Simulation summary

BEEF-vdW gives Sc3RuCo2Sn3 (space group P-62m) a net spin moment of 0.0 μ_B/atom. MVS gives tetragonal Ca5RhPd4 (space group P4/mmm) a density of electronic states g(E) within roughly 0.2 eV on either side of the Fermi level of 0.381 states/eV per atom. hybrid DFT (HSE06) gives mercury at the gold position (site 1 of 4) in tetragonal Mg2Au9Zn (space group P4/mmm) (1 in every 18 substituted) (remark: doubtful) a density of electronic states g(E) within roughly 0.4 eV on either side of the Fermi level of 0.232 states/eV per atom. r2SCAN+SOC gives a (001) slab of tetragonal Au8Sn (space group I4/mmm) (8.2 Å thick) (remark: doubtful: it includes the strain energy of another functional's geometry) a specific surface energy of 0.9 J/m².